First-principles data

According to r²SCAN+rVV10, TaW3Se8 (space group P-6m2) has a computed band gap of 0.00 eV.